diamond(111) with complete H termination of the top C atoms, one H each, ordered monolayer of the alkyne C14H26 (C-H* + R-C≡CH → C-CH=CHR*, R = dodecyl) | BEEF-vdW on rev-vdW-DF2 geometries (remark: this kind of calculation missed its lab check) | optimal packing density among 3.65, 4.56 and 5.21 (lowest energy per molecule) 3.65 molecules/nm²
clean monoclinic HfO2(001), ordered monolayer of the carboxylic acid C7H5F9O2 (R-COOH → RCOO* + H*, R = 1H,1H,2H,2H-perfluorohexyl, H* on a surface anion) | rev-vdW-DF2 (remark: this kind of calculation missed its lab check; at one density or more, includes a rearrangement of the surface) | optimal packing density among 1.9, 2.53 and 3.79 (lowest energy per molecule) 1.90 molecules/nm²
pristine (111) facet of Al, ordered monolayer of the carboxylic acid C9H18O2 (R-COOH → RCOO* + ½ H2, R = octyl) | r2SCAN+rVV10 on rev-vdW-DF2 geometries (remark: this kind of calculation missed its lab check) | optimal packing density among 3.63, 4.15 and 4.84 (lowest energy per molecule) 3.63 molecules/nm²
bare θ-TaN(0001), ending in Ta, ordered monolayer of the thiol C18H38S (R-SH → RS* + ½ H2, R = octadecyl) | BEEF-vdW on rev-vdW-DF2 geometries (remark: this kind of calculation missed its lab check) | optimal packing density among 3.84, 4.48 and 5.38 (lowest energy per molecule) 3.84 molecules/nm²
clean (110) facet of NiAl, ordered monolayer of the carboxylic acid C12H22O2 (R-COOH → RCOO* + ½ H2, R = undec-10-enyl) | rev-vdW-DF2 (remark: this kind of calculation missed its lab check) | surface coverage giving the lowest energy per molecule, out of 3.46 and 4.33 4.33 molecules/nm²
bare tetragonal SrTiO3(001), TiO2-ended, ordered monolayer of the thiol C8H18S (R-SH → RS* + H*, R = octyl, H* on a surface anion) | rev-vdW-DF2 (remark: this kind of calculation missed its lab check; at one density or more, protons moved, so the layer isn't quite the equation's product) | surface coverage giving the lowest energy per molecule, out of 3.3 and 4.95 4.95 molecules/nm²
clean (110) facet of RuAl, ordered monolayer of the amine C6H7N (R-NH2 → RNH2*, R = phenyl) | optB88-vdW on rev-vdW-DF2 geometries (remark: this kind of calculation missed its lab check; r2SCAN+rVV10's magnetism here may be an artefact; at one density or more, a ring has leant over, and binds through its carbons) | surface coverage giving the lowest energy per molecule, out of 3.19 and 3.99 3.19 molecules/nm²
clean α-Al2O3(1-102) surface, ordered monolayer of the phosphonic acid C8H19O3P (R-PO(OH)2 → RPO3H* + H*, R = octyl, H* on a surface anion) | rev-vdW-DF2 (remark: this kind of calculation missed its lab check; at one density or more, protons moved, so the layer isn't quite the equation's product) | surface coverage giving the lowest energy per molecule, out of 2.74 and 4.11 4.11 molecules/nm²
rutile SnO2, clean (110) surface, ordered monolayer of the carboxylic acid C9H18O2 (R-COOH → RCOO* + H*, R = octyl, H* on a surface anion) | rev-vdW-DF2 (remark: this kind of calculation missed its lab check; sensitive to the slab's thickness; at one density or more, not every molecule is bonded to the surface; at one density or more, protons moved, so the layer isn't quite the equation's product) | optimal packing density among 2.33, 3.11 and 4.66 (lowest energy per molecule) 2.33 molecules/nm²
β-Si3N4(0001) with 6.0 OH and 6.0 NH per nm², ordered monolayer of the silanetriol C11H24O3Si (O-H* + R-Si(OH)3 → O-Si(OH)2R* + H2O, R = undec-10-enyl) | rev-vdW-DF2 (remark: this kind of calculation missed its lab check; the silanes aren't cross-linked) | surface coverage giving the lowest energy per molecule, out of 2 and 4 2.00 molecules/nm²
bare monoclinic ZrO2(001), ordered monolayer of the carboxylic acid C9H18O2 (R-COOH → RCOO* + H*, R = octyl, H* on a surface anion) | r2SCAN+rVV10 on rev-vdW-DF2 geometries (remark: this kind of calculation missed its lab check; at one density or more, includes a rearrangement of the surface) | surface coverage giving the lowest energy per molecule, out of 2.48 and 3.73 2.48 molecules/nm²
rutile TiO2, clean (110) surface, ordered monolayer of the sulfonic acid C18H38O3S (R-SO3H → RSO3* + H*, R = octadecyl, H* on a surface anion) | rev-vdW-DF2 (remark: this kind of calculation missed its lab check; sensitive to the slab's thickness; at one density or more, not every molecule is bonded to the surface; at one density or more, protons moved, so the layer isn't quite the equation's product) | optimal packing density among 2.61, 3.49 and 5.23 (lowest energy per molecule) 2.61 molecules/nm²